Computed values

| crystal | symmetry | case | theory | Ead of N using RPBE [eV] |
|---|---|---|---|---|
| Ti₄C₃ | Cmmm | (2 0 1) slab | RPBE | -3.04 |
| Ho₂Nb₃Si₄ | P2₁/c | (1 0 0) slab | RPBE | -0.97 |
| Hf₂ZrO | Cc | (0 2 1) slab | RPBE | -3.04 |
| inverse Heusler Fe₂CoSi | - | (1 1 0) slab | RPBE | -0.57 |